Task: estimate the HSE result for Al vacancy in wurtzite AlN (P63mc) (remark: v_Al can rearrange into a lower defect).
Answer: spin magnetic moment in the 0 charge state 3 μB, spin magnetic moment in the -1 charge state 2 μB, spin magnetic moment in the -2 charge state 1 μB and spin magnetic moment in the -3 charge state 0 μB

Task: estimate the HSE result for the (Al_B + C_N) complex in h-BN (P63/mmc).
Answer: spin magnetic moment in the +1 charge state 0 μB, spin magnetic moment in the 0 charge state 1 μB and spin magnetic moment in the -1 charge state 0 μB

Q: What does HSE give for the (C_O + F_i) complex in monoclinic HfO2 (P21/c) (remark: C_O–F_i(+1) can rearrange into a lower defect; C_O–F_i can rearrange into a lower defect)?
A: The spin magnetic moment in the +1 charge state is 2 μB.

Q: What does HSE give for O on N's site next to interstitial F in wurtzite GaN (P63mc) (remark: O_N–F_i(+2) can rearrange into a lower defect)?
A: The spin magnetic moment in the +2 charge state is 0 μB.

Task: estimate the HSE result for an Al_Ge center in rutile GeO2.
Answer: spin magnetic moment in the 0 charge state 1 μB and spin magnetic moment in the -1 charge state 0 μB

Q: What does HSE give for the (Ge_Ga + Ge_Ga) complex in β-Ga2O3 (C2/m)?
A: The spin magnetic moment in the +2 charge state is 0 μB.

Task: estimate the HSE result for the (N_S + V_S) complex in 2H-MoS2.
Answer: spin magnetic moment in the +1 charge state 0 μB, spin magnetic moment in the 0 charge state 1 μB and spin magnetic moment in the -1 charge state 2 μB

Q: What does HSE give for the (In_Zn + Li_Zn) complex in wurtzite ZnO?
A: The spin magnetic moment in the 0 charge state is 0 μB.

Q: What does HSE give for the (F_O + Y_Sn) complex in alpha-SnO (P4/nmm) (remark: F_O–Y_Sn(+2) has rearranged away from the named sites)?
A: The spin magnetic moment in the +2 charge state is 0 μB.

Q: What does HSE give for the (In_Si + H_i) complex in diamond cubic Si?
A: The spin magnetic moment in the 0 charge state is 0 μB.

Q: What does HSE give for the (B_C + Si_C) complex in cubic diamond (C)?
A: The spin magnetic moment in the +1 charge state is 0 μB, the spin magnetic moment in the 0 charge state is 1 μB and the spin magnetic moment in the -1 charge state is 0 μB.

Q: What does HSE give for the (N_O + Nb_Sn) complex in rutile SnO2?
A: The spin magnetic moment in the +1 charge state is 1 μB and the spin magnetic moment in the 0 charge state is 0 μB.

Task: estimate the HSE result for the (V_Te + H_i) complex in cubic ZnTe (remark: the host may rearrange around v_Te–H_i(-1); v_Te–H_i can rearrange into a lower defect).
Answer: spin magnetic moment in the -1 charge state 0 μB

Q: What does HSE give for Sc on Si's site next to Sc on Si's site in 4H-SiC (P63mc) (remark: another spin is within 0.1 eV)?
A: The spin magnetic moment in the 0 charge state is 0 μB.

Q: What does HSE give for the (Mg_Si + S_O) complex in quartz (SiO2) (P3221)?
A: The spin magnetic moment in the +2 charge state is 0 μB, the spin magnetic moment in the 0 charge state is 0 μB, the spin magnetic moment in the -1 charge state is 1 μB and the spin magnetic moment in the -2 charge state is 0 μB.

Q: What does HSE give for Ge on Si's site next to O on N's site in beta-Si3N4 (P63/m)?
A: The spin magnetic moment in the +1 charge state is 0 μB and the spin magnetic moment in the -1 charge state is 0 μB.